Computed values

| Crystal | Symmetry | Theory | Remark | Formation energy [eV/atom] |
|---|---|---|---|---|
| HfPd₅ | No. 65 | r2SCAN+rVV10 | - | -0.65 |
| CuSr₂ | No. 139 | PBEsol | - | 0.06 |
| MgLi₃Sc₈ | No. 8 | PBEsol | - | 0.09 |
| BiSbSSe₂ | No. 12 | SevenNet-0+D3(BJ) (machine-learned potential) | - | -0.37 |
| HfZnN₂ | No. 141 | LDA | - | -1.48 |
| Zn₂Li₂AsP | No. 8 | r2SCAN+D3(BJ)-ATM | - | -0.61 |
| Ru₃Co₃Ta₂ | No. 69 | HSE06 | - | 0.02 |
| GaSn₂SbS₅ | No. 160 | vdW-DF-cx | doubtful: it includes the strain energy of another functional's geometry | -0.47 |
| W2IrPt | Pmm2 | r2SCAN+SOC | - | -0.27 |
| Bi₂CdZn₃P₂N₈ | No. 1 | PBEsol+D3(BJ) | doubtful: it includes the strain energy of another functional's geometry | -0.17 |
| NbMo2Se2Te4 | P-6m2 | HSE06 | doubtful: it includes the strain energy of another functional's geometry | -0.54 |
| Al₂GaPN₂ | No. 156 | PBEsol | - | -0.63 |
| TaW₂ | No. 65 | vdW-DF-cx | doubtful: it includes the strain energy of another functional's geometry | -0.10 |
| CdSr₂O₃ | No. 164 | PBEsol | - | -2.24 |
| Al₃IrMg₂ | No. 194 | PBEsol | - | -0.42 |
| GaKH₂ | No. 63 | TM | - | -0.25 |
| BaSe3 | C2/m | PBEsol+SOC | doubtful: it includes the strain energy of another functional's geometry | -1.02 |
| InTi₂HfB | No. 123 | AM05 | - | -0.40 |
| Pt₂Cr | No. 71 | PET-OMat-S (machine-learned potential) | not the ground state | -0.22 |
| MoTiN₂ | No. 58 | PET-MAD-S 1.6 (machine-learned potential) | - | -1.16 |
| Zn₄STe₃ | No. 160 | LDA | - | -0.50 |
| Ba2Ca8ZnCd | I4/mmm | HSE06 | - | -0.06 |
| Al₅InSb₆ | No. 156 | PET-OMat-S (machine-learned potential) | - | -0.13 |
| FeMnCo₂Sc₂Ge₄ | No. 21 | MACE-MPA-0 (machine-learned potential) | not the ground state | -0.46 |